Calculated properties

[DFT-r2SCAN] Y8As3Te4Se in R-3m, neutral Te self-interstitial, 32-atom cell: near-Fermi-level density of states (DOS, window half-width ≈ 0.4 eV) = 0.318 states/eV per atom
[DFT-HSE06] sudovikovite (PtSe2), Na-for-Pt substitution, 1 in 18: near-Fermi-level density of states (DOS, window half-width ≈ 0.4 eV) = 0.150 states/eV per atom